Calculated properties

Crystal	Case	Functional	Remark	Isotropic hyperfine parameter a(⁶⁹Ga) [MHz]	b(⁶⁹Ga) (axial hf term, A∥ = a + 2b) [MHz]
GaN	complex of F at an interstitial site and a Ga vacancy defect, charge +1, spin 3/2, about C3v symmetry, nucleus: Ga with 4 N at 1.92 to 1.94 Å, 1.92 Å from the atom with the most spin, mean of 6 alike	PBEsol on HSE06 geometries	a state with opposed spins is lower; the ground state is unsure; the isotropic part lacks core polarization	-31.6	0.69